First-principles data

At the DFT-PBEsol level, the (100) surface of BaIn2Te4 in I422 (12.7 Å film) shows an EA of 4.2 eV.
According to HSE06+D3(BJ), a N_{Se} center (site 2 of 4) in BiSb3Se4Te2 in Cm, #8 (1 out of 12) has a calculated maximum gap around the Fermi energy of 0.804 eV and a calculated gap between the highest occupied and lowest unoccupied levels of 0.000 eV.